- amorphous In-Ga-Zn oxide (In:Ga:Zn = 2:3:1), O atom (bonded to 3 Ga; 3.74 Å from the defect) at an O vacancy with one H 2.0 Å away (charge -1; as H on metal; the missing O was bonded to 1 In and 2 Ga; the metals nearest to the vacant site are In at 1.5 Å, Ga at 2.0 Å, Ga at 2.6 Å, Zn at 3.3 Å and Ga at 3.4 Å): HSE06 on r2SCAN geometries (remark: such values missed their lab check; a learned potential made the glass; it may ionize in a larger cell; metals trap two of the electrons, and in HSE06 such forms are almost never as stable as charge +1) nuclear quadrupole coupling constant C_Q of ¹⁷O 5.03 MHz
- grain boundary diffusion of B along the Σ7 (321)[1̄11] symmetric tilt boundary in fcc Rh: RPBE (remark: the same calculation in r2SCAN missed its lab check) energy of the segregated solute minus that at its most stable site in bulk Rh -0.93 eV
- rutile TiO₂, iron atom occupying a titanium lattice site, spin magnetic moments of 4 and 5 μB in charge states 0 and -1, respectively: HSE06 (remark: depends on the cell's size; such energies were too low in their lab check) vertical emission energy for radiative electron capture at charge state 0 1.45 eV
- interstitial H near the interface of amorphous HfO2 on amorphous In2O3, 4.9 Å into the amorphous In2O3 from interface 1, bonded to 1 O at charge +1, bonded to 1 In at charge -1: r2SCAN (remark: one site in one model; shallow levels aren't counted) lowest-formation-energy charge state across the whole amorphous In₂O₃ band gap 1 e
- protonolysis reaction SiHCl₂F(g) + HF(g) → SiHClF₂(g) + HCl(g): r2SCAN-D4//ωB97X-D3(BJ) (remark: the same calculation in ωB97M-V missed its lab check on activation energies) ΔH‡(298 K) relative to separated reactants on the singlet surface 86.0 kJ/mol
- A-La₂O₃, pair made of a silicon atom occupying a lanthanum lattice site and a hafnium atom occupying a lanthanum lattice site, charge +2, atom: Hf with 6 O at 2.08 to 2.18 Å, part of the defect: PBEsol ΔSCF on r2SCAN geometries (remark: such values missed their lab check, which had only other elements; the frozen core may make Hf's shifts 10 to 20% too large) Hf 4f core-level binding energy shift relative to substitutional Hf on the La site in charge state +1 0.13 eV
- isolated Sn adatom on Pd(100): PBEsol (remark: the same calculation in r2SCAN+rVV10 missed its lab check on metal adatoms) Eb of the adatom relative to the free atom (negative = bound) -5.774 eV
- MFM capacitor of tetragonal (P4mm) KNbO₃ (001) with its Ni-terminated NiAl(001) top and bottom electrodes shorted, 16 cation planes thick, ending in NbO2 below and KO above, CsCl-type NiAl strained to fit the film, abrupt single-domain model, polarized toward the top interface, reached by spontaneous reversal from the opposite polarity, planes counted from the interface that the polarization points away from: r2SCAN+rVV10 (remark: not checked against measurements) local cation–anion polar displacement normal to the interface at cation plane 7 0.15 Å, local cation–anion polar displacement normal to the interface at cation plane 8 0.10 Å, local cation–anion polar displacement normal to the interface at cation plane 9 0.15 Å, local cation–anion polar displacement normal to the interface at cation plane 10 0.10 Å, local cation–anion polar displacement normal to the interface at cation plane 11 0.15 Å, local cation–anion polar displacement normal to the interface at cation plane 12 0.10 Å
- monoclinic HfO2 (P21/c), Lu on Hf's site next to Sn on Hf's site, charge 0, spin 1/2, about C1 symmetry, nucleus: Sn with 6 O at 2.00 to 2.13 Å, part of the defect, 2.68 Å from the atom with the most spin: r2SCAN on HSE06 geometries (remark: the isotropic part lacks core polarization) isotropic component of the tin-119 hyperfine tensor 91.2 MHz, ¹¹⁹Sn dipolar hyperfine coupling T (A∥ = a_iso + 2T) 5.09 MHz
- clean (010) face of orthorhombic NiSi (Pnma, shortest axis b), Ti atom (in Br3Ti; bonded to 3 Br, and to 3 Ni and Si of the surface) of reacted TiBr4 (split into Br3Ti (on Ni and Si) and Br (on Si)), θ = 0.89 nm⁻²: PBEsol ΔSCF on r2SCAN+rVV10 geometries (remark: its lab check passed, but had no case like this; the thin slab distorts; the surface is metastable, as it has a lower form; its calibration, in a metal, may not carry over; other products may be lower; less sure for a transition metal in a compound) Ti 2p3/2 core-level binding energy relative to EF (calibrated against one experimental peak) 454.76 eV
- In₂O₃ with an amorphous structure, In atom (bonded to 5 O; 3.03 Å from the defect) at an O vacancy (charge +2; the missing O was bonded to 3 In; nearest metals In at 2.3 Å, In at 2.3 Å, In at 2.6 Å, In at 3.0 Å and In at 3.5 Å): LAK on r2SCAN geometries (remark: such values missed their lab check, which had only other elements; a learned potential made the glass; includes a lasting rearrangement of the glass) indium-115 quadrupolar coupling C_Q 198 MHz
- aqueous-phase oxidation of the Si-Si bond of SiH₃-SiH₃ (Si cluster model) by H₂O₂, +2 explicit H₂O, c(etchant) = 1 mol/L, stepwise oxidation, alternative to the most favorable path found: r2SCAN-D4/SMD//B3LYP-D4 (remark: this method missed its lab check; a structure keeps a stray imaginary mode) activation free energy at 25 °C (largest rise from the reactants or any earlier minimum) 117.2 kJ/mol
- α-Al₂O₃ (11̄02) surface without adsorbates, etch step *Al + *OH + HCl(g) → *Al-Cl + H2O(g) (HCl turning OH into H2O; once the site has reacted with 1 HCl), lateral cell size: 1.22 nm²: r2SCAN+rVV10 (remark: not checked against measurements; includes a rearrangement after desorption) E_des of the gaseous product 1.38 eV
- In on Ni's site in amorphous Ni50Ta50, mean over sites: r2SCAN (remark: a learned potential made the glass) net Bader charge of In -0.22 e, Bader volume of In 17.0 Å3, In magnetic moment 0 μ_B, shortest In–X distance (X = any atom) 2.45 Å
- wurtzite ZnO (P63mc), Ir on Zn's site, charge +1, spin 1, about Cs symmetry: PBEsol on HSE06 geometries total spin population on the Ir atoms 1.24 electrons, total spin population on the O atoms 0.63 electrons, total spin population on the Zn atoms 0.13 electrons
- amorphous Ga-Zn mixed oxide with a molar Ga-to-Zn ratio of 2:1, O atom (bonded to 3 Ga; 3.48 Å from the defect) at an O vacancy holding one H (charge +1; as H on metal; the missing O was bonded to 2 Ga and 1 Zn; nearest metals Ga at 1.6 Å, Zn at 2.4 Å, Ga at 2.4 Å, Ga at 3.1 Å and Ga at 3.1 Å): LAK on r2SCAN geometries (remark: such values missed their lab check; a learned potential made the glass) nuclear quadrupole coupling constant C_Q of ¹⁷O 5.21 MHz
- GaN, pair made of an iron atom occupying a gallium lattice site and a boron atom occupying a gallium lattice site, charge 0, spin 5/2, about C1 symmetry, nucleus: Ga with 4 N at 1.95 to 1.96 Å, 3.21 Å from the atom with the most spin: r2SCAN on HSE06 geometries CQ(⁶⁹Ga) 3.64 MHz, local spin population from Voronoi analysis 0.009 electrons
- Sn interstitial in a-Ru₄₆W₂₈N₂₆, starting positions at the largest voids, after relaxation, mean over sites: r2SCAN (remark: a learned potential made the glass) Sn Bader charge in the transition state for the lowest-barrier migration hop 0.55 e, Bader volume of Sn at the saddle point of the lowest-barrier hop 17.8 Å3, local moment on the Sn atom at the top of the lowest migration barrier 0 μ_B, nearest-neighbor distance of Sn at the saddle point of the lowest-barrier hop 2.51 Å
- reactant complex of the gas-phase abstraction Rh(C2H4)2(acac) + Cl → Rh(CH3C(O)CHC(CH2)O)(C2H4)2 + HCl, doublet; acac: acetylacetonate: r2SCAN-D4//ωB97X-D3(BJ) (remark: not checked against measurements) 298 K enthalpy referenced to the isolated reactants -193.5 kJ/mol
- InGaZnO₄ (#10), pair made of an indium-site vacancy and a silicon atom occupying a gallium lattice site, ordered cation arrangement, In site with 6 O at 2.19 Å on average, magnetization 1 μB in charge state +1, 2 μB in charge state 0, metastable geometry in both charge states +1 and 0: HSE06 (remark: the same atoms are lower as another defect; may be a broken-symmetry spin state; one charge is never the lowest (negative U); depends on the cell's size) (1+/0) level relative to the valence band maximum 0.05 eV, (1+/0) level's depth below the conduction band minimum 2.97 eV
- solid FeNi2(acac)3(hfac)4, molecular crystal, space group P21, 2 formula units per primitive cell, an ordered model of a disordered crystal: rev-vdW-DF2 ρ_calc 1.837 g cm⁻³, lattice repeat distance along the unique axis 20.657 Å
- elementary step HCOOH* → CHOH* + O* on CO-covered Ir(111) with 3.9 preadsorbed CO per nm², periodic surface cell of 1.03 square nanometres: harmonic transition-state theory on RPBE//rev-vdW-DF2 base-10 logarithm of the per-site reverse rate constant in s⁻¹ at 300 °C and unit coverages 5.4, log10 γ (reaction probability per gas-phase collision with the surface, no blocking by the layer, 300 °C) -17.9
- Mn substituting for Co at the coincidence interface of Si-terminated CoSi₂(111) with Si-terminated 3C-SiC(111), area per solute 1.10 nm², supercell with 9:13 surface cells, rotation angle 13.9°, in-plane strains in SiC of 1.5% and 1.5%: RPBE (remark: the same calculation in r2SCAN missed its lab check; an idealized interface, with no sites tried inside the SiC; includes a transfer of charge that parted faces wouldn't have) solute-induced change in the work of separation per solute atom in the Rice-Wang model, solute on the SiC side after fracture (negative = embrittling) 0.65 eV
- Re (#194), vacancy-trapped nitrogen, equilibrated vacancies, P_N₂ = 1 bar, provided no compound phase forms: RPBE on rescaled r2SCAN geometries (remark: not checked against measurements) log10 of the nitrogen solubility (atoms per host atom) at 100 °C -41.6, log10 of the nitrogen solubility (atoms per host atom) at 400 °C -24.8, log10 of the nitrogen solubility (atoms per host atom) at 800 °C -16.9